Computed values

| crystal | space group | method | computed direct band gap [eV] |
|---|---|---|---|
| Rb2SbF5 | Cmcm | r2SCAN+D4 | 5.445 |